two-atom system of uncharged B and Os in free space, lowest-lying state found, measured from the free-atom dissociation limit by scalar-relativistic CCSD(T) (remark: not checked against measurements; lacks spin-orbit coupling, which matters here) => interatomic potential energy U(r) at r = 0.7 Å 189.9 eV, interatomic potential energy U(r) at r = 0.8 Å 111.0 eV, interatomic potential energy U(r) at r = 0.9 Å 65.50 eV, interatomic potential energy U(r) at r = 1 Å 38.41 eV, interatomic potential energy U(r) at r = 1.1 Å 20.96 eV, interatomic potential energy U(r) at r = 1.2 Å 10.40 eV
dissociation of adsorbed RuH₂(PF₃)₄ into adsorbed RuH(PF₃)₄ and adsorbed H on the Ru/Si-terminated (110) surface of CsCl-type RuSi by r2SCAN+rVV10//rev-vdW-DF2 (remark: the same calculation in rev-vdW-DF2 missed its lab check) => Ea from the adsorbed reactant 0.26 eV, transition-state energy referenced to the vapour-phase reactant -0.89 eV